We ran PET-OMAD-S (machine-learned potential) on monoclinic In$_{4}$NPAs$_{2}$ (space group Cm) and found that its lowest optical phonon frequency at Γ (imaginary shown as negative) is 34.24 cm⁻¹.

We ran GGA-PBEsol on ZrTiO4 (space group P-4m2) and found that its lowest optical phonon frequency at Γ (imaginary shown as negative) is -144.9 cm⁻¹.

When PtNi2RuAl2 (space group P4mm) is calculated with PET-OMat-S (machine-learned potential), the lowest optical phonon frequency at Γ (imaginary shown as negative) is 104.3 cm⁻¹.

When orthorhombic ordered Ta$_{0.5}$Nb$_{0.5}$O$_{2}$ (space group Cmmm) is calculated with SevenNet-0 (machine-learned potential), the lowest optical phonon frequency at Γ (imaginary shown as negative) is 65.51 cm⁻¹.